{"compound": "Y5Sc2S8", "space_group": "Immm", "method": "r²SCAN", "formation enthalpy [eV atom⁻¹]": -2.3}
{"compound": "F₅KMo₂O₄", "space_group": "#62", "method": "HSE06+D3", "formation enthalpy [eV atom⁻¹]": -2.4}
{"compound": "O₆Pb₂RhTa", "space_group": "#225", "method": "r²SCAN", "formation enthalpy [eV atom⁻¹]": -1.8}
{"compound": "nickel(II) chromate (NiCrO₄)", "space_group": "#63", "method": "r²SCAN", "formation enthalpy [eV atom⁻¹]": -1.7}
{"compound": "Na₂S₃Sn", "space_group": "#12", "method": "r²SCAN", "formation enthalpy [eV atom⁻¹]": -1.0}
{"compound": "BiIrSe", "space_group": "#198", "method": "r2SCAN+rVV10", "formation enthalpy [eV atom⁻¹]": -0.3}
{"compound": "O₄RuS", "space_group": "#63", "method": "HSE", "formation enthalpy [eV atom⁻¹]": -1.0}
{"compound": "digallium trisulfide (Ga₂S₃)", "space_group": "#82", "method": "r²SCAN", "formation enthalpy [eV atom⁻¹]": -0.8, "measured": "Ga2S3 (Cc): formation enthalpy -516.3 kJ/mol (298 K)"}
{"compound": "Ru2GaAlGe", "space_group": "I4mm", "method": "r²SCAN", "formation enthalpy [eV atom⁻¹]": -0.5}
{"compound": "In₂S₂Se", "space_group": "#166", "method": "r2SCAN+rVV10", "formation enthalpy [eV atom⁻¹]": -0.7}
{"compound": "Ge₂Os₅Ti₃", "space_group": "#127", "method": "r²SCAN", "formation enthalpy [eV atom⁻¹]": -0.2}
{"compound": "O₄₀Ru₁₂Sr₇", "space_group": "#2", "method": "r²SCAN", "formation enthalpy [eV atom⁻¹]": -1.6}